First-principles data

LAK on r²SCAN geometries gives a Ga atom (bonded to 5 O; 3.45 Å from the defect) at an O vacancy holding one H (charge +1; as H on metal; the missing O was bonded to 2 In, 1 Ga and 1 Zn; nearest metals Ga at 2.1 Å, In at 2.2 Å, Zn at 2.3 Å, In at 2.9 Å and Ga at 3.5 Å) in amorphous In-Ga-Zn oxide (In:Ga:Zn = 2:3:1) (remark: such values missed their lab check; a learned potential made the glass) a ⁷¹Ga QCC (C_Q) of -16.0 MHz.
HSE06 on r²SCAN geometries gives a Ga atom (bonded to 4 O; 3.07 Å from the defect) at interstitial H (charge -1; as H on metal; nearest metals Ga at 1.5 Å, In at 2.0 Å, In at 2.8 Å, Ga at 3.1 Å and In at 3.5 Å) in amorphous indium gallium oxide with an atomic In:Ga ratio of 1:1 (remark: such values missed their lab check; a learned potential made the glass; usually not the lowest form at this charge) a ⁷¹Ga QCC (C_Q) of 15.2 MHz.
LAK on r²SCAN geometries gives a Ga atom (neighbours O at 1.78, 1.79 and 1.83 Å; H at 1.70 Å; nearest metal Ga at 2.90 Å; 1.7 Å from the defect) at an O vacancy holding one H (charge +1; as H on metal; the missing O was bonded to 2 Ga and 1 Zn; nearest metals Ga at 2.0 Å, Ga at 2.0 Å, Zn at 2.6 Å, Ga at 3.1 Å and Ga at 3.3 Å) in amorphous gallium zinc oxide with an atomic Ga:Zn ratio of 5:1 (remark: such values missed their lab check; a learned potential made the glass) a ⁷¹Ga QCC (C_Q) of 23.6 MHz and an asymmetry parameter η of the electric field gradient tensor of 0.20.
LAK on r²SCAN geometries predicts that a Ga atom (bonded to 4 O; 3.80 Å from the defect) at an O vacancy holding two H (charge +2; as one H on metal and a hydroxyl; the missing O was bonded to 2 Ga and 1 Zn; nearest metals Zn at 1.7 Å, Ga at 1.8 Å, Ga at 3.1 Å, Ga at 3.3 Å and Ga at 3.3 Å) in amorphous gallium zinc oxide with an atomic Ga:Zn ratio of 2:1 (remark: such values missed their lab check; a learned potential made the glass; includes a lasting rearrangement of the glass) has a ⁷¹Ga QCC (C_Q) of 16.6 MHz.
HSE06 on r²SCAN geometries gives a Ga atom (with a share of the trapped electrons; neighbours O at 1.89, 1.89 and 1.91 Å; nearest metal Ga at 2.38 Å; 1.74 Å from the defect) at an O vacancy holding one H (charge -1; as H on metal; the missing O was bonded to 2 Ga and 1 Zn; nearest metals Ga at 1.5 Å, Ga at 1.7 Å, Zn at 2.3 Å, Ga at 3.2 Å and Ga at 3.3 Å) in amorphous InGaZnO_x (In/Ga/Zn molar ratio 1/3/2) (remark: such values missed their lab check; a learned potential made the glass; metals trap two of the electrons, and in HSE06 such forms are almost never as stable as charge +1) a ⁷¹Ga QCC (C_Q) of -25.5 MHz and an asymmetry parameter η of the electric field gradient tensor of 0.22.
r2SCAN predicts that a Ga atom (bonded to 4 O; 3.37 Å from the defect) at an O vacancy (charge 0; the missing O was bonded to 3 Ga; nearest metals Ga at 1.4 Å, Ga at 1.7 Å, Ga at 2.5 Å, Ga at 3.3 Å and Ga at 3.4 Å) in amorphous Ga2O3 (remark: such values missed their lab check; a learned potential made the glass) has a ⁷¹Ga QCC (C_Q) of 20.4 MHz and an asymmetry parameter η of the electric field gradient tensor of 0.86.
LAK on r²SCAN geometries gives a Ga atom (with a share of the trapped electrons; neighbours O at 1.86, 1.91 and 1.98 Å; nearest metal Ga at 2.38 Å; 5.47 Å from the defect) at interstitial H (charge -1; as a hydroxyl; nearest metals Ga at 2.6 Å, Ga at 2.6 Å, Ga at 2.8 Å, Ga at 2.8 Å and In at 3.0 Å) in amorphous indium gallium oxide with an atomic In:Ga ratio of 1:5 (remark: such values missed their lab check; a learned potential made the glass; the structure isn't a minimum in HSE06; metals trap two of the electrons, and in HSE06 such forms are almost never as stable as charge +1; includes a lasting rearrangement of the glass) a ⁷¹Ga QCC (C_Q) of 22.4 MHz and an asymmetry parameter η of the electric field gradient tensor of 0.46.
HSE06 on r²SCAN geometries predicts that a Ga atom (bonded to 4 O at 1.76 to 1.95 Å) in amorphous indium gallium oxide with an atomic In:Ga ratio of 1:2 (sample 4, generated by quenching, no defect introduced) (remark: such values missed their lab check; a learned potential made the glass) has a ⁷¹Ga QCC (C_Q) of 24.0 MHz.
LAK on r²SCAN geometries predicts that a Ga atom (bonded to 5 O; 3.66 Å from the defect) at interstitial H (charge +1; as a hydroxyl; nearest metals Ga at 2.4 Å, Ga at 2.4 Å, Ga at 2.7 Å, In at 3.1 Å and Ga at 3.1 Å) in amorphous In-Ga-Zn oxide (In:Ga:Zn = 1:4:1) (remark: such values missed their lab check; a learned potential made the glass) has a ⁷¹Ga QCC (C_Q) of 19.5 MHz.
r2SCAN gives a Ga atom (bonded to 4 O at 1.81 to 1.89 Å) (the lower in coupling of 2 such) in amorphous gallium zinc oxide with an atomic Ga:Zn ratio of 1:2 (sample 4, generated by quenching, no defect introduced) (remark: such values missed their lab check; a learned potential made the glass) a ⁷¹Ga QCC (C_Q) of -12.1 MHz and an asymmetry parameter η of the electric field gradient tensor of 0.75.
r2SCAN predicts that a Ga atom (bonded to 4 O; to 5 O without the defect; 2.48 Å from the defect) at an O vacancy (charge +2; the missing O was bonded to 2 Ga and 1 Zn; nearest metals Ga at 1.4 Å, Zn at 2.2 Å, Ga at 2.5 Å, Zn at 2.7 Å and Zn at 2.8 Å) in amorphous InGaZnO_x (In/Ga/Zn molar ratio 2/1/3) (remark: such values missed their lab check; a learned potential made the glass; includes a lasting rearrangement of the glass) has a ⁷¹Ga QCC (C_Q) of 18.5 MHz and an asymmetry parameter η of the electric field gradient tensor of 0.53.
HSE06 on r²SCAN geometries gives a Ga atom (bonded to 5 O at 1.81 to 2.07 Å) in amorphous gallium zinc oxide with an atomic Ga:Zn ratio of 1:1 (sample 4, generated by quenching, no defect introduced) (remark: such values missed their lab check; a learned potential made the glass) a ⁷¹Ga QCC (C_Q) of -18.0 MHz.